Task: estimate the r2SCAN result for NaLi₂P₂ [I4/mmm].
Answer: volume 17 Å³ per atom

Q: What does HSE06+D3 give for CsBiF₄ [P2₁]?
A: The volume is 20 Å³ per atom.